- chalcopyrite CuBSe$_{2}$ [I-42d, #122]: PBEsol, with HSE06's band energies p-type weighted mobility μ$_{p}$(m$_{d}$*/m$_{0}$)^(3/2) 330 cm²/Vs, μ$_{p}$ in the basal plane of a uniaxial (tetragonal, trigonal or hexagonal) crystal 650 cm²/Vs